Calculated properties

| Compound | Space group | System | Functional | Remark | Volumetric change [%] |
|---|---|---|---|---|---|
| BaAg2CuF8 | I-4 | pressure: 10 GPa | DFT (r2SCAN) | - | -10.62 |
| Sr2CuZn2Sb3 | P63/mmc | pressure: 1 GPa | DFT (r2SCAN) | - | -1.944 |
| Ti5Co3 | P4/mmm | pressure: 9 GPa | DFT (r2SCAN) | - | -5.516 |
| CsLuCl2Br2 | R3m | pressure: 0.5 GPa | DFT (r2SCAN) | - | -1.903 |
| LaNiO2 | P4/mmm | at 5 GPa | DFT (r2SCAN) | - | -2.975 |
| ordered GaTe0.125Se0.5S0.375 | P3m1 | pressure: 2 GPa | HSE06+D3 | - | -6.758 |
| ordered InSb0.2As0.8 | I4/mmm | pressure: 0.5 GPa | DFT (r2SCAN) | - | -0.772 |
| Au5Zn4Ge | P4/mmm | pressure: 16 GPa | DFT (PBEsol) | - | -8.931 |
| IrCo5Ni4 | P3m1 | pressure: 2.5 GPa | DFT (PBEsol) | - | -0.985 |
| C5H9NO3S | P1 | at 3 GPa | r2SCAN+D3(BJ) | - | -11.95 |
| Ba2Pb4HfO8 | I4/mmm | at 6 GPa | hybrid DFT (HSE06) | - | -5.660 |
| Cr3S4 | R-3 | pressure: 4 GPa | DFT (r2SCAN) | - | -4.367 |
| In3Ga4Sb3As4 | R3m | pressure: 4.5 GPa | DFT (r2SCAN) | - | -6.643 |
| C6H10O3 | P32 | pressure: 2 GPa | r2SCAN+D3(BJ) | doubtful: two programs disagree under rVV10 | -10.56 |
| Pb2SnSTe2 | I4/mmm | pressure: 3 GPa | hybrid DFT (HSE06) | - | -5.732 |
| Ru2B3 | P63/mmc | pressure: 5 GPa | DFT (r2SCAN) | - | -1.551 |
| PbZn4Te5 | R-3m | pressure: 1 GPa | DFT (r2SCAN) | - | -1.695 |
| Mg2Al2Se5 | P-3m1 | at 1 GPa | HSE06+D3 | - | -2.701 |
| Mg2RhAl3 | R-3m | pressure: 5 GPa | DFT (r2SCAN) | - | -4.468 |
| AgIn8 | I4/mmm | pressure: 6 GPa | DFT (r2SCAN) | - | -9.604 |
| Pt3Pd2Cu | P-3m1 | pressure: 6 GPa | DFT (r2SCAN) | - | -2.480 |
| Hf2NiCu3AlGa | P3m1 | pressure: 7.5 GPa | DFT (r2SCAN) | - | -4.353 |
| Nb5CN4 | R-3m | pressure: 1.5 GPa | DFT (r2SCAN) | - | -0.472 |
| Ta5WMn4 | P4/mmm | pressure: 6 GPa | DFT (r2SCAN) | - | -2.261 |